DFT results

r²SCAN run on Sr3CrN3 in P63/m finished: interstitial electron count per f.u. = 0.32